DFT results

Within GGA-PBE, AgIn2N (space group P4/mmm) (on the lattice of AgLi2N) is found to have a DOS(EF) of 0.415 states/eV per atom and an average Fermi velocity of 6.064 10⁵ m/s.